bcc Mo(001) / Cu-terminated θ-CuAl2(001) junction, layers listed bottom to top, 4:1 commensurate supercell, up to 2.5% strain, close-packed directions misaligned by 45° between successive crystals by DFT-PBEsol (remark: the same calculation in r2SCAN missed its lab check; an idealized interface; the two crystals' first layers interlock; a layer is distorted or partly rebuilt; a lower structure may exist) → work of adhesion between lower Mo and upper CuAl2 4.99 J m-2